Computed values

ordered Na$_{0.25}$Li$_{1.75}$O (Cm, monoclinic) by SevenNet-0 (machine-learned potential) → formation energy -1.72 eV per atom
L10 CuNi by GGA-PBE (remark: doubtful) → density of states within about 0.2 eV of the Fermi level 1.122 states/eV per atom